First-principles data

* BaLaCuSi₃ (Fmmm, No. 69): r²SCAN bulk modulus 74 GPa
* Ag3InAl (P21/c): r²SCAN quadrupole coupling size (Al) 1.79 MHz, highest NQR line (Al) 0.494 MHz
* Tb₃Co₂Ge₃ (Cmcm, No. 63): r²SCAN field gradient Vzz (Co) -5.78 ×10²¹ V/m², field gradient's asymmetry (Co) 0.86, quadrupole coupling size (Co) 58.7 MHz, highest NQR line (Co) 11.6 MHz
* Hf₃Ni₄As₄ (Pm, No. 6): HSE06 calculated band gap 0.00 eV